{"formula": "PtCuAl3", "sg": "P3m1", "xc": "EAM (force field)", "remark": "doubtful: it relaxed to a cell whose proportions differ from the given one's by over 8%", "K_0 [GPa]": 87}
{"formula": "Mg3YCu3", "sg": "P63/m", "case": "(0001) surface, 4.4 Å film", "xc": "HISS", "computed band gap [eV]": 0.00}
{"formula": "Rb3LuF6", "sg": "C2/m", "xc": "PET-MAD-S 1.6 (machine-learned potential)", "E_form [eV/atom]": -3.58}
{"formula": "Co2B", "sg": "I4/mcm", "case": "Re incorporated on the Co sublattice, 1-in-16 replacement", "xc": "DFT (PBEsol)", "D(E) averaged from about 0.4 eV below to about 0.4 eV above E_F [states/eV per atom]": 1.011, "spin polarisation in the vicinity of the Fermi level [%]": -39.81, "total spin magnetic moment of the cell [Bohr magnetons]": 11.9, "maximum local spin moment [Bohr magnetons]": 1.320}
{"formula": "HfPtCuIn", "sg": "F-43m", "case": "(110) surface, 9.1 Å film", "xc": "HSE06 hybrid DFT", "remark": "doubtful: it includes the strain energy of another functional's geometry", "surface energy σ [J m⁻²]": 1.64}
{"formula": "Ga3AlP2Sb2", "sg": "R3m", "xc": "HISS", "D(E) averaged from about 0.4 eV below to about 0.4 eV above E_F [states/eV per atom]": 0.010}
{"formula": "Pt3Ag2", "sg": "P-3m1", "case": "(10-11) face, film 9.4 angstroms in thickness", "xc": "DFT (PBEsol)", "computed band gap [eV]": 0.00}
{"formula": "LaPd2Ga", "sg": "R-3m", "xc": "rev-vdW-DF2", "D(E) averaged from about 0.2 eV below to about 0.2 eV above E_F [states/eV per atom]": 0.518, "⟨v_F⟩ [10⁵ m/s]": 5.457}
{"formula": "Cs2UO4", "sg": "I4/mmm", "case": "(100) face, film 6.6 angstroms in thickness", "xc": "PBEsol+U", "E_vac − E_VBM [eV]": 3.31}
{"formula": "η-Mn3N2", "sg": "I4/mmm", "xc": "PBEsol+DMFT", "maximum long-time d-shell magnetic moment in the paramagnetic phase [Bohr magnetons]": 4.178, "largest instantaneous d-shell magnetic moment [Bohr magnetons]": 4.286}
{"formula": "BaCa2Mg", "sg": "P4/mmm", "xc": "r2SCAN+D3(BJ)-ATM+SOC", "D(E) averaged from about 0.4 eV below to about 0.4 eV above E_F [states/eV per atom]": 1.142}
{"formula": "Mo3Ru", "sg": "Pm-3n", "case": "Cu incorporated on the Ru sublattice, 1-in-8 replacement", "xc": "r2SCAN meta-GGA", "cell parameter a [Å]": 4.949, "mean dopant–neighbour distance over the 12 closest atoms [Å]": 2.740, "atomic volume change ΔΩ/Ω_0 [%]": -0.515}
{"formula": "Ba3Pt7Ga2", "sg": "C2/m", "case": "Au incorporated on the Pt sublattice (6-fold site), 1-in-21 replacement", "xc": "r2SCAN meta-GGA", "cell parameter a [Å]": 9.964, "unit cell dimension b [Å]": 5.752, "c [Å]": 9.212, "mean dopant–neighbour distance over the 6 closest atoms [Å]": 2.892, "atomic volume change ΔΩ/Ω_0 [%]": 0.587}
{"formula": "Ni6In2C", "sg": "Fm-3m", "case": "neutral interstitial C, 36-site supercell", "xc": "TM", "D(E) averaged from about 0.4 eV below to about 0.4 eV above E_F [states/eV per atom]": 0.574}
{"formula": "SnSiO3", "sg": "Cmcm", "xc": "r2SCAN+D3(BJ)", "E_form [eV/atom]": -2.02}
{"formula": "Sc2Au3In", "sg": "P-3m1", "case": "neutral missing Au atom (next to 6 Au, 3 In and 5 Sc), 36-site supercell", "xc": "v2-sregTM", "D(E) averaged from about 0.4 eV below to about 0.4 eV above E_F [states/eV per atom]": 0.536}